Q: What does LAK on r2SCAN geometries give for an O atom (bonded to 3 In and 1 Ga; 2.96 Å from the defect) at interstitial H (charge +1; as a hydroxyl; nearest metals In at 2.7 Å, In at 2.7 Å, In at 2.9 Å, Ga at 2.9 Å and In at 3.0 Å) in In-Ga-O in the amorphous phase (In:Ga at. ratio 1:1) (remark: such values missed their lab check; a learned potential made the glass)?
A: The quadrupole coupling C_Q of ¹⁷O is 1.23 MHz.

Q: What does HSE06 on r2SCAN geometries give for an O atom (bonded to 1 In, 1 Ga and 2 Zn; 2.99 Å from the defect) at an O vacancy (charge 0; the missing O was bonded to 2 In and 2 Zn; nearest metals Zn at 1.7 Å, In at 2.0 Å, Zn at 2.3 Å, In at 2.5 Å and In at 3.2 Å) in amorphous In-Ga-Zn oxide (In:Ga:Zn = 3:1:2) (remark: such values missed their lab check; a learned potential made the glass; it may ionize in a larger cell)?
A: The quadrupole coupling C_Q of ¹⁷O is -3.19 MHz.

Q: What does r2SCAN with semicore states give for an O atom (bonded to 1 In, 1 Ga and 1 Zn at 1.82 to 2.05 Å) in InGaZnO4 (amorphous, low density, 5.53 g/cm³) (defect-free, quenched sample 4) (remark: such values missed their lab check; a learned potential made the glass)?
A: The quadrupole coupling C_Q of ¹⁷O is 3.96 MHz.

Task: estimate the LAK on r2SCAN geometries result for an O atom (bonded to 2 In and 1 Ga; to 2 In, 1 Ga and 1 Zn without the defect; 3.50 Å from the defect) at interstitial H (charge -1; as a hydroxyl; nearest metals Ga at 2.4 Å, Ga at 2.5 Å, In at 2.6 Å, Ga at 2.7 Å and In at 2.9 Å) in amorphous In-Ga-Zn oxide (In:Ga:Zn = 1:4:1) (remark: such values missed their lab check; a learned potential made the glass; metals trap two of the electrons, and in HSE06 such forms are almost never as stable as charge +1; includes a lasting rearrangement of the glass).
Answer: quadrupole coupling C_Q of ¹⁷O 5.75 MHz

Q: What does LAK on r2SCAN geometries give for an O atom (bonded to 3 In and 1 Ga; 2.86 Å from the defect) at an O vacancy holding one H (charge -1; as H on metal; the missing O was bonded to 3 In and 1 Ga; nearest metals In at 1.6 Å, In at 1.7 Å, In at 2.5 Å, In at 3.3 Å and In at 3.4 Å) in a-In–Ga–Zn–O with cation ratio In:Ga:Zn = 4:1:1 (remark: such values missed their lab check; a learned potential made the glass; it may ionize in a larger cell; metals trap two of the electrons, and in HSE06 such forms are almost never as stable as charge +1)?
A: The quadrupole coupling C_Q of ¹⁷O is 2.13 MHz.

Q: What does r2SCAN meta-GGA give for an O atom (bonded to 4 In; 2.81 Å from the defect) at interstitial H (charge -1; as H on metal; nearest metals In at 2.0 Å, In at 2.1 Å, In at 2.3 Å, Zn at 2.8 Å and Ga at 3.4 Å) in a-In–Ga–Zn–O with cation ratio In:Ga:Zn = 5:1:3 (remark: such values missed their lab check; a learned potential made the glass; usually not the lowest form at this charge)?
A: The quadrupole coupling C_Q of ¹⁷O is -2.94 MHz and the field-gradient asymmetry η is 0.24.

Task: estimate the HSE06 on r2SCAN geometries result for an O atom (bonded to 3 Ga and 1 Zn; to 3 Ga without the defect; 2.60 Å from the defect) at an O vacancy holding two H (charge 0; as two H on metals; the missing O was bonded to 1 Ga and 3 Zn; nearest metals Ga at 1.8 Å, Zn at 2.0 Å, Zn at 2.2 Å, Zn at 2.2 Å and Ga at 3.0 Å) in a-In–Ga–Zn–O with cation ratio In:Ga:Zn = 1:3:2 (remark: such values missed their lab check; a learned potential made the glass; the sign means little, as η is near 1).
Answer: quadrupole coupling C_Q of ¹⁷O 2.93 MHz

Q: What does r2SCAN meta-GGA give for an O atom (bonded to 2 In and 2 Zn; 2.87 Å from the defect) at interstitial H (charge +1; as a hydroxyl; nearest metals Zn at 2.2 Å, Zn at 2.4 Å, Zn at 2.5 Å, In at 2.6 Å and In at 2.7 Å) in In-Zn-O in the amorphous phase (In:Zn at. ratio 1:1) (remark: such values missed their lab check; a learned potential made the glass; includes a lasting rearrangement of the glass)?
A: The quadrupole coupling C_Q of ¹⁷O is 1.56 MHz and the field-gradient asymmetry η is 0.85.

Q: What does r2SCAN meta-GGA give for an O atom (bonded to 3 Ga at 1.82 to 2.20 Å) in am-Ga2O3 (defect-free, quenched sample 4) (remark: such values missed their lab check; a learned potential made the glass)?
A: The quadrupole coupling C_Q of ¹⁷O is 5.65 MHz and the field-gradient asymmetry η is 0.54.

Q: What does HSE06 on r2SCAN geometries give for an O atom (bonded to 2 In and 1 Ga at 1.87 to 2.13 Å) in a-In–Ga–Zn–O with cation ratio In:Ga:Zn = 2:1:1 (defect-free, quenched sample 1) (remark: such values missed their lab check; a learned potential made the glass)?
A: The quadrupole coupling C_Q of ¹⁷O is 2.34 MHz.

Q: What does r2SCAN meta-GGA give for an O atom (bonded to 3 In; 3.98 Å from the defect) at an O vacancy (charge +2; the missing O was bonded to 1 In, 1 Ga and 2 Zn; nearest metals Zn at 2.3 Å, Zn at 2.3 Å, Ga at 2.9 Å, Ga at 3.2 Å and In at 3.7 Å) in amorphous In-Ga-Zn oxide (In:Ga:Zn = 4:2:3) (remark: such values missed their lab check; a learned potential made the glass; includes a lasting rearrangement of the glass)?
A: The quadrupole coupling C_Q of ¹⁷O is 5.91 MHz and the field-gradient asymmetry η is 0.16.

Task: estimate the r2SCAN meta-GGA result for an O atom (bonded to 2 In and 1 Zn; 2.91 Å from the defect) at interstitial H (charge -1; as H on metal; nearest metals Zn at 1.7 Å, Zn at 1.7 Å, In at 2.7 Å, In at 3.2 Å and Zn at 3.4 Å) in amorphous In-Ga-Zn oxide (In:Ga:Zn = 2:1:2) (remark: such values missed their lab check; a learned potential made the glass; usually not the lowest form at this charge).
Answer: quadrupole coupling C_Q of ¹⁷O -2.79 MHz and field-gradient asymmetry η 0.70

Task: estimate the LAK on r2SCAN geometries result for an O atom (bonded to 2 In and 1 Ga; 3.63 Å from the defect) at interstitial H (charge -1; as a hydroxyl; nearest metals In at 2.6 Å, Ga at 2.7 Å, In at 2.8 Å, In at 2.9 Å and In at 2.9 Å) in a-In–Ga–Zn–O with cation ratio In:Ga:Zn = 2:2:1 (remark: such values missed their lab check; a learned potential made the glass; the structure isn't a minimum in HSE06; metals trap two of the electrons, and in HSE06 such forms are almost never as stable as charge +1; includes a lasting rearrangement of the glass).
Answer: quadrupole coupling C_Q of ¹⁷O 5.07 MHz

Q: What does r2SCAN meta-GGA give for an O atom (bonded to 1 Ga and 2 Zn; to 1 Ga and 3 Zn without the defect; 3.10 Å from the defect) at interstitial H (charge +1; as a hydroxyl; nearest metals Zn at 2.5 Å, Zn at 2.5 Å, In at 2.7 Å, Ga at 2.9 Å and Zn at 3.0 Å) in amorphous In-Ga-Zn oxide (In:Ga:Zn = 1:3:6) (remark: such values missed their lab check; a learned potential made the glass; the structure isn't a minimum in HSE06)?
A: The quadrupole coupling C_Q of ¹⁷O is 3.74 MHz and the field-gradient asymmetry η is 0.17.

Q: What does HSE06 on r2SCAN geometries give for an O atom (neighbours In at 2.16 Å (which has 5 O), In at 2.19 Å (5 O), In at 2.24 Å (5 O); 2.52 Å from the defect) at an O vacancy holding one H (charge -1; as H on metal; the missing O was bonded to 3 In; nearest metals In at 1.4 Å, In at 1.9 Å, In at 2.3 Å, In at 3.1 Å and In at 3.8 Å) in am-In2O3 (remark: such values missed their lab check; a learned potential made the glass; metals trap two of the electrons, and in HSE06 such forms are almost never as stable as charge +1)?
A: The quadrupole coupling C_Q of ¹⁷O is 4.60 MHz and the field-gradient asymmetry η is 0.62.

Q: What does LAK on r2SCAN geometries give for an O atom (bonded to 2 Ga and 2 Zn; 3.30 Å from the defect) at interstitial H (charge -1; as H on metal; nearest metals Zn at 1.6 Å, Zn at 1.7 Å, Zn at 2.9 Å, Ga at 3.0 Å and Zn at 3.2 Å) in Ga-Zn-O in the amorphous phase (Ga:Zn at. ratio 1:2) (remark: such values missed their lab check; a learned potential made the glass; usually not the lowest form at this charge)?
A: The quadrupole coupling C_Q of ¹⁷O is 4.53 MHz.